the Hg-Cu compound HgCu (P-6m2, #187) was studied in PBEsol, where its formation energy equals 0.19 eV per atom.

Fr6H2Br3Cl (Cm, #8) was studied in PBEsol, where its formation energy equals -1.25 eV per atom.

Within r2SCAN, NaLa2TaO6 (P21/c) is found to have a formation energy of -3.35 eV per atom.

Within LDA, ZnGa3Ge4 (zinc gallium germanide) (Imm2, #44) (remark: doubtful: it includes the strain energy of another functional's geometry) is found to have a formation energy of 0.17 eV per atom.

the Rh-Cu-Ni compound Rh2CuNi3 (Cmmm, #65) was studied in r2SCAN, where its formation energy equals 0.11 eV per atom.

Within HSE06, Zr2Ta2SiGe (Imma, #74) is found to have a formation energy of -0.78 eV per atom.

Within PBEsol, AlGa3N2As2 (P3m1, #156) is found to have a formation energy of -0.14 eV per atom.

CaAu3B (calcium gold boride) (P4mm, #99) was studied in PBEsol, where its formation energy equals -0.33 eV per atom.

Within r²SCAN+SOC, Mg2LaCuP3 (magnesium lanthanum copper phosphide) (P6_3/mmc, #194) is found to have a formation energy of -0.83 eV per atom.

Within PET-OMat-S (machine-learned potential), La2HfZrGe2 (Immm) is found to have a formation energy of -0.62 eV per atom.

Within r²SCAN+rVV10, Ag2In2Sb (silver indium antimonide) (P-3m1, #164) is found to have a formation energy of 0.08 eV per atom.

Ba3MgO4 (barium magnesium oxide) (Pm-3m, #221) was studied in PBEsol, where its formation energy equals -2.33 eV per atom.